Simulation summary

Crystal; Case; Theory; Remark; Surface segregation energy, substitutional solute in bulk Mo to the TaN fracture surface, negative if bound [eV]
Sn at the Mo(110)/TaN(0001) coincidence interface with Ta-terminated WC-type TaN; 1 solute per 1.05 nm², 15:14 surface unit cell match, twist angle 0.4°, TaN strain 1.4% and -0.7%; r²SCAN; "not checked against measurements; an idealized interface, with no sites tried inside the TaN; the host has moments that may be an artifact"; -1.85